Calculated properties

r2SCAN gives a single Cl-for-O substitution in an amorphous InGaZnO₄ model obtained by cooling at 3 K ps⁻¹ (remark: a learned potential made the glass; not checked against measurements; a lower hop is often missed; one hop doesn't show how mobile it is; the sites that gave a value needn't be typical) a site-to-site σ of the lowest single-hop barrier, Cl moving in charge state +1 of 0.85 eV.